1. polar orthorhombic (space group No. 29) Hf0.5Zr0.5O2 with Si on 3.12% of cation sites and uncompensated V_O on 3.12% of the O sublattice, zero stress, one Zr16Hf15SiO62 SQS supercell, coherent switching path through the t-phase: r²SCAN+rVV10 volume per cation at the transition state 33.64 Å^3, calculated E_gap (at the transition state) 2.0 eV
2. Ti-doped polar orthorhombic Hf0.5Zr0.5O2 (Pca2₁) with Ti on 12.5% of cation sites, +2% biaxial strain relative to the polar phase's (111) plane, lowest-energy orientation for this phase, one Hf14Zr14Ti4O64 SQS cell: r²SCAN+rVV10 volume per cation site 33.82 Å^3, σin-plane, mean (+ tensile, − compressive) 4.6 GPa
3. antipolar orthorhombic (Pbca) Hf0.75Zr0.25O2 with Ba on 6.25% of the cation sites and compensating vacancies on 3.12% of the O sites, stress-free, one quasi-random Hf23Zr7Ba2O62 cell: r²SCAN+rVV10 volume per cation site 33.75 Å^3
4. polar orthorhombic (Pca21) Hf0.5Zr0.5O2 with Ba on 6.25% of the cation sites and Nb on 12.5% of the cation sites, fully relaxed at zero stress, one Hf13Zr13Nb4Ba2O64 special quasirandom structure, uniform switching path that exchanges the polar and spacer layers: r²SCAN+rVV10 (remark: another path to the same state is lower) volume per cation at the transition state 36.65 Å^3, calculated E_gap (at the transition state) 3.1 eV